RbAuC₂ (space group P4/mmm, No. 123), Cuᵢ⁰ defect, 32-atom supercell, referenced to the pure elements | PBEsol | formation energy 1.4 eV
ordered CaMg₁.₅Zn₀.₅ (space group P6₃/mmc, No. 194), Mg_{Zn}⁰ defect, 36-atom supercell, referenced to the pure elements | r2SCAN | formation energy 0.3 eV
FePtPdNi (space group I4̄m2, No. 119), Ni_{Pd}⁰ defect, 32-atom supercell, referenced to the pure elements | PBEsol | formation energy 0.0 eV
BaThP₂O₈ (space group C2/c, No. 15), V_{O}⁰ defect (site 1 of 4), 48-atom supercell, referenced to the pure elements | r²SCAN+D4 | formation energy 5.0 eV
Nb₁₁W (space group Immm, No. 71), V_{Nb}⁰ defect (site 3 of 5), Nb-rich limit, 36-atom supercell | HSE06 (remark: doubtful: it includes the strain energy of another functional's geometry) | formation energy 3.7 eV
ScInGaN₃ (space group C2, No. 5), Sc_{In}⁰ defect (site 1 of 2), 36-atom supercell, referenced to the pure elements | r2SCAN | formation energy -4.5 eV
Mg₂Cd₄ZnSe₇ (space group R3m, No. 160), V_{Mg}⁰ defect (site 2 of 2), 42-atom supercell, referenced to the pure elements | r2SCAN | formation energy 5.5 eV
Ca₂MgPt₇P₃ (space group I4̄m2, No. 119), V_{Ca}⁰ defect, 26-atom supercell, referenced to the pure elements | PBEsol | formation energy 3.8 eV
ordered YTa₀.₅Nb₀.₅Si (space group P4̄m2, No. 115), Yᵢ⁰ defect, 24-atom supercell, referenced to the pure elements | MACE-MPA-0 (machine-learned potential) | formation energy 4.0 eV
LiBaSb (space group P6₃/mmc, No. 194), V_{Ba}⁰ defect, 24-atom supercell, referenced to the pure elements | LDA (remark: doubtful: it includes the strain energy of another functional's geometry) | formation energy 4.0 eV
BeGaAlTe₄ (space group I4̄, No. 82), Al_{Ga}⁰ defect, 35-atom supercell, referenced to the pure elements | r2SCAN | formation energy -0.4 eV
Cu2Cr3SbS8 (space group R-3m), neutral S-on-Cu antisite, 28-atom cell, from the pure elements | MACE-MPA-0 (machine-learned potential) | formation energy 2.2 eV
KAcCl₄ (space group P4/mmm, No. 123), Hᵢ⁰ defect, 24-atom supercell, referenced to the pure elements | r²SCAN+D3(BJ) | formation energy 2.1 eV
ordered TaW₀.₅Mo₀.₅S₄ (space group P3m1, No. 156), S_{W}⁰ defect, 48-atom supercell, referenced to the pure elements | PBEsol (remark: doubtful: it includes the strain energy of another functional's geometry) | formation energy 6.0 eV
ordered In₀.₆Al₀.₄N (space group R3̄m, No. 166), V_{N}⁰ defect (site 1 of 3), 70-atom supercell, referenced to the pure elements | PBEsol | formation energy 2.5 eV
HfZr₄MoN₆ (space group Pm, No. 6), Mo_{Zr}⁰ defect (site 2 of 4), 24-atom supercell, referenced to the pure elements | r2SCAN | formation energy 3.5 eV
InAlNSb (space group P3m1, No. 156), V_{N}⁰ defect (next to 1 Al), 32-atom supercell, referenced to the pure elements | PBEsol | formation energy 0.9 eV
Ti₃Ir₂CuGaAl₂ (space group Amm2, No. 38), Ga_{Ir}⁰ defect, 27-atom supercell, referenced to the pure elements | HSE06 (remark: doubtful: it includes the strain energy of another functional's geometry) | formation energy 2.0 eV
alpha-BaZrP₂O₈ (space group C2/m, No. 12), V_{O}⁰ defect (site 1 of 3), 36-atom supercell, referenced to the pure elements | AM05 | formation energy 4.6 eV
BaAu2O2 (space group I41/amd), neutral Au vacancy, 30-atom cell, from the pure elements | PBEsol | formation energy 0.5 eV
B6N5P (space group Pmm2), neutral P vacancy, 48-atom cell, from the pure elements | PBEsol | formation energy 0.7 eV
La₃IrPd₂Sn₃ (space group P6̄2m, No. 189), Snᵢ⁰ defect, 27-atom supercell, referenced to the pure elements | r2SCAN | formation energy 2.5 eV
Fe₃Ge (space group Pm3̄n, No. 223), Fe_{Ge}⁰ defect, Ge-rich limit, 32-atom supercell | r2SCAN | formation energy 0.9 eV
NbCoP (space group P31m), neutral Nb vacancy, 27-atom cell, from the pure elements | MS-PBEl (remark: doubtful: it includes the strain energy of another functional's geometry) | formation energy 1.8 eV